We ran GGA-PBEsol on phosphorus at the selenium position in B2 Pb1 Se4 [I422] (1/16 substitution) (remark: doubtful: the moment doesn't fit the electron count, so bands are partly filled on this k-mesh) and found that its net spin magnetization integrated over the cell is 0.629 μB and its largest atomic spin magnetic moment is 0.116 μB. We ran DFT-LDA on hydrogen at the oxygen position (next to 3 Nb) in zeta-niobia (1/20 substitution) and found that its net spin magnetization integrated over the cell is 0.929 μB and its largest atomic spin magnetic moment is 0.441 μB. We ran r²SCAN+rVV10 on antimony at the sulfur position in galena (lead sulphide) [Fm-3m] (6.25% Sb doping) (remark: doubtful) and found that its net spin magnetization integrated over the cell is 0.111 μB and its largest atomic spin magnetic moment is 0.036 μB. When manganese at the lithium position (6-fold site) in Hg1 Li4 P2 [R-3m] (1/16 substitution) is calculated with GGA-PBEsol, the net spin magnetization integrated over the cell is 3.982 μB and the largest atomic spin magnetic moment is 3.565 μB. We ran GGA-PBEsol on a neutral chromium interstitial in Cr1 H6 K3 [Fm-3m] (40-atom supercell) and found that its net spin magnetization integrated over the cell is 16.01 μB and its largest atomic spin magnetic moment is 3.033 μB. We ran r²SCAN on a neutral chromium-site vacancy (site 2 of 3) in Cr5 K1 Se8 [C2/m] (28-atom supercell) (remark: doubtful: the moment doesn't fit the electron count, so bands are partly filled on this k-mesh) and found that its net spin magnetization integrated over the cell is 24.2 μB and its largest atomic spin magnetic moment is 3.075 μB. We ran GGA-PBEsol on a neutral Sb vacancy (3-fold site) in Ba3Sc2Sb4 [C2/m] (36-atom cell) (remark: doubtful: the moment doesn't fit the electron count, so bands are partly filled on this k-mesh) and found that its net spin magnetization integrated over the cell is 1.427 μB and its largest atomic spin magnetic moment is 0.153 μB. We ran TASK on lead at the indium position in F5 In1 Mg1 [C2/c] (1/4 substitution) and found that its net spin magnetization integrated over the cell is 0.997 μB and its largest atomic spin magnetic moment is 0.411 μB. When rhodium at the cobalt position in Ag1 Co1 F4 [P2/m] (1/4 substitution) is calculated with vdW-DF-cx (remark: doubtful: the moment doesn't fit the electron count, so bands are partly filled on this k-mesh), the net spin magnetization integrated over the cell is 4.169 μB and the largest atomic spin magnetic moment is 2.931 μB. We ran PBEsol+SOC on gold at the aluminum position in gahnite (zinc aluminate) (1/16 substitution) and found that its net spin magnetization integrated over the cell is 1.965 μB, its largest atomic spin magnetic moment is 0.831 μB and its maximum magnitude of the site-projected orbital moment is 0.225 μB. When bromine at the oxygen position in pyrite-type magnesium dioxide (1/32 substitution) is calculated with BLYP, the net spin magnetization integrated over the cell is 1 μB and the largest atomic spin magnetic moment is 0.480 μB. We ran GGA-PBEsol on zirconium at the barium position in NaCl-type barium monoxide (1/16 substitution) (remark: doubtful) and found that its net spin magnetization integrated over the cell is 0.442 μB and its largest atomic spin magnetic moment is 0.008 μB. We ran TASK on a neutral chlorine interstitial in Br4 Cl2 Mn1 Tl2 [I4/mmm] (36-atom supercell) (remark: doubtful) and found that its net spin magnetization integrated over the cell is 13 μB. When a neutral chlorine-site vacancy (site 2 of 3) in Cl3 Mo1 S2 [P21/c] (24-atom supercell) is calculated with rVV10, the net spin magnetization integrated over the cell is 1 μB and the largest atomic spin magnetic moment is 0.744 μB. When vanadium at the hafnium position in HfO2 (hafnium dioxide) [P42/nmc] (1/16 substitution) is calculated with r²SCAN+D3(BJ)-ATM, the net spin magnetization integrated over the cell is 1 μB and the largest atomic spin magnetic moment is 0.820 μB. When a neutral indium-on-arsenic antisite (site 4 of 5) in As5 In6 Sb1 [C2] (36-atom supercell) is calculated with r²SCAN+rVV10 (remark: doubtful: the moment doesn't fit the electron count, so bands are partly filled on this k-mesh), the net spin magnetization integrated over the cell is 0.513 μB and the largest atomic spin magnetic moment is 0.077 μB.